DFT results

Q: What does HSE06 on r2SCAN geometries give for V substituting for Si at the C core of the Lomer edge dislocation in cubic carborundum (F-43m, #216) (Burgers vector 1/2⟨110⟩, line along ⟨110⟩, glide plane (001), core structure: 5/7 ring, one defect per 12.3 Å of line) (remark: the same calculation in r2SCAN missed its lab check in Si; may be much too strong, as the cell's other dislocations add to the shear; the crystal between the cell's cores is strongly sheared)?
A: The defect–dislocation interaction energy at EF = Eg/2 above the VBM, attraction counted as positive, charge 0 at the core and +1 in bulk is 0.94 eV, the segregation energy to the dislocation for charge state +1, sign chosen so that positive means attraction is 0.49 eV and the segregation energy to the dislocation for charge state 0, sign chosen so that positive means attraction is 0.98 eV.

Task: estimate the rev-vdW-DF2 with spin-orbit coupling result for a heterobilayer of SnSSe over SnSe2, stacked AbC BaC, with atomic planes S, Sn, Se from the bottom up in the upper layer (stacking written from the bottom layer up, anion sites capitalized, lattice mismatch fully accommodated by strain) (remark: not checked against measurements).
Answer: valence band maximum at the Γ point with respect to the top-surface vacuum level -5.835 eV, proportion of the valence-band-edge state localised in layer 1 from the bottom 99 %, proportion of the valence-band-edge state localised in layer 2 from the bottom 1 %, EC(M) − E_vac,top -5.415 eV, CBM weight on layer 1 from the bottom 44 % and CBM weight on layer 2 from the bottom 56 %

Q: What does r2SCAN+rVV10 give for a 3-layer stack of α-In2Se3-type In2S3 (fourfold side up) in AcBbA BaCcB CbAaC stacking (stacking listed bottom to top, anions in uppercase) (remark: not checked against measurements; rough, as the gap is nearly or fully closed)?
A: The average electrostatic potential at the atoms of layer 2 relative to those of layer 1 (layers numbered from the bottom) is 965.4 mV, the interlayer charge transfer (electrons moving from layer 1 up to layer 2) is 15.97 ×10¹² cm⁻², the average electrostatic potential at the atoms of layer 3 relative to those of layer 2 (layers numbered from the bottom) is 976.2 mV and the interlayer charge transfer (electrons moving from layer 2 up to layer 3) is 15.54 ×10¹² cm⁻².

Q: What does RPBE//rev-vdW-DF2 give for the reaction Co(acac)3* → Co(CH3C(O)CHC(CH2)O)(acac)2* + H* on Si-terminated CoSi2(111) precovered with 4.0 CH3 per nm² (1.49 nm² cell, acac: acetylacetonate) (remark: the reactant is unbound in this method, so this means little)?
A: The energy barrier for the surface reaction from the adsorbed initial state is 2.13 eV.

Q: What does r2SCAN meta-GGA give for N on O's site near the interface of amorphous HfO2 on amorphous In3GaZn2O8 (0.5 Å into the amorphous HfO2 from interface 1, at a site bonded to 2 Hf + 1 In + 1 Zn) (remark: one site in one model; a metastable level in HSE06; the same calculation in HSE06 missed its lab check)?
A: The (0/-1) charge transition level above the a-In3GaZn2O8 VBM is 0.14 eV.

Q: What does rev-vdW-DF2 give for an ordered monolayer of the thiol C11H25NS (R-SH → RS* + H*, R = 11-aminoundecyl, H* on a surface anion) on uncovered (110) surface of TiO2 with the rutile structure (3.49 molecules/nm², 2 per cell) (remark: this kind of calculation missed its lab check; sensitive to the slab's thickness; such tilts were far too large; protons moved, so the layer isn't quite the equation's product)?
A: The average tail tilt angle from the surface normal is 55.5 degrees.

Q: What does r2SCAN on HSE06 geometries give for a silicon-on-hafnium substitution paired with a scandium-on-hafnium substitution in monoclinic hafnium dioxide (P2_1/c, #14) (charge 0, spin 1/2, about C1 symmetry, nucleus: Hf with 7 O at 2.03 to 2.25 Å, 2.21 Å from the atom with the most spin) (remark: a lower, rearranged state exists)?
A: The spin-up minus spin-down electron count in the atom's Voronoi cell is -0.014 electrons.

Q: What does RPBE give for a Ge dangling bond (backed by two Ge and one O) near the interface of Al2O3 on Ge(001) (0.3 Å into the Ge from interface 2, the lower (001) face of Ge against Al2O3, total charge 0, reaction: Ge• + NH3 → Ge-NH2 + H) (remark: one path at one site in one model; the bonds that change differ from those named; the released atom ends up bonded, not free; not checked against measurements)?
A: The energy of the reaction-path end point relative to the neutral dangling bond and NH3 at infinite separation is 1.47 eV.

Task: estimate the harmonic transition-state theory on optB88-vdW//rev-vdW-DF2 result for the reaction Sc(acac)3* → Sc(CH3C(O)CHC(CH2)O)(acac)2* + H* on Al/Sc-terminated Al3Sc(111) precovered with 15.3 Al per nm² (2.03 nm² cell, acac: acetylacetonate) (remark: the same calculation in rev-vdW-DF2 missed its lab check on clean surfaces' barriers; the surface itself rearranges; an adsorbed state may be short-lived; the layer rearranges into a higher form than its reference, and a lower one may exist; may be too fast, as any rise to the separated fragments isn't counted).
Answer: log₁₀ of the forward rate constant kf (s⁻¹) at 200 °C 3.6, log₁₀ of the forward rate constant kf (s⁻¹) at 300 °C 5.2 and log₁₀ of the forward rate constant kf (s⁻¹) at 400 °C 6.4

Q: What does r2SCAN+rVV10 give for the Ruddlesden-Popper phase Ba5Ti4O13 (stress-free, space group Fmm2) (remark: not checked against measurements)?
A: The O character of the VBM is 0.99, the fractional contribution of titanium to the conduction band edge is 0.90 and the fractional contribution of oxygen to the conduction band edge is 0.09.

Task: estimate the transition-state theory on ωB97M-V//r2SCAN+rVV10 result for the reaction PH3(g) → PH2* + H* (dissociative adsorption; PH2 goes to the Ga atom and H to the N atom) at two top atoms that face each other across a trough (bare Ga and bare N) on clean GaN(10-10) surface (1.32 nm² surface cell) (remark: r2SCAN+rVV10 missed its lab check on barriers).
Answer: log10 k (s⁻¹) for barrier crossing from the adsorbed state, 700 °C 11.3, log10 k (s⁻¹) for barrier crossing from the adsorbed state, 900 °C 11.6 and log10 k (s⁻¹) for barrier crossing from the adsorbed state, 1100 °C 11.8

Q: What does r2SCAN on HSE06 geometries give for a zirconium-on-aluminum substitution paired with a germanium-on-aluminum substitution in sapphire (aluminium oxide) (charge +1, spin 1/2, about C3 symmetry, nucleus: Ge with 3 O at 1.82 Å, part of the defect and with the most spin) (remark: this charge is never the stable one; the isotropic part lacks core polarization)?
A: The ⁷³Ge Fermi contact hyperfine interaction is -959 MHz and the uniaxial part (A∥ − A_iso)/2 of the Ge-73 hyperfine tensor is -13.0 MHz.

Task: estimate the LAK on r2SCAN geometries result for an O atom (bonded to 3 Ga; 3.96 Å from the defect) at an O vacancy holding one H (charge -1; as H on metal; the missing O was bonded to 1 In and 2 Ga; nearest metals Ga at 1.7 Å, In at 1.8 Å, Ga at 2.2 Å, Ga at 3.2 Å and Ga at 3.3 Å) in amorphous InGaO_x (In/Ga = 1/5) (remark: such values missed their lab check; a learned potential made the glass; metals trap two of the electrons, and in HSE06 such forms are almost never as stable as charge +1).
Answer: ¹⁷O quadrupolar coupling constant C_Q 5.11 MHz

Task: estimate the HSE06 hybrid DFT result for a Ge vacancy near the interface of HfO2 on Ge(001) (1.8 Å into the Ge from interface 1, the upper (001) face of Ge against HfO2, at a site bonded to 4 Ge) (remark: one site in one model; this method missed its lab check).
Answer: isotropic part of the 73Ge hyperfine tensor at the atom with the largest spin, charge state -1 -293.2 MHz

Q: What does ωB97M-V without VV10//ωB97X-D3(BJ) give for gaseous Hf(NMe2)3(OAc) (name: (acetato)tris(dimethylamido)hafnium)?
A: The dipole moment μ is 0.95 D.

Task: estimate the RPBE ΔSCF on r2SCAN+rVV10 geometries result for an F atom (in CHF2; bonded to C; accepting an H bond from O; one of 2 alike) of reacted CF2 (turned into CHF2 (with H from the slab, on O)) on (111)-oriented TiN with O on every N site of the next growth layer and H attached to one of every three such O atoms (coverage = 1.08/nm2) (remark: its lab check passed, but had no case like this; an idealized termination; other products may be lower; the hole is probably overscreened in this small cell).
Answer: F 1s BE (vs. EF, one-point calibration to experiment) 687.83 eV